## La3Rh2Al4 intermetallic (space group C2/m)
r2SCAN results
R(450 nm): 50 %
R(550 nm): 54 %
R(633 nm): 57 %
R(650 nm): 58 %

## Pd3PtZn4 intermetallic (space group Pmmm)
r2SCAN results
R(450 nm): 48 %
R(550 nm): 54 %
R(633 nm): 62 %
R(650 nm): 64 %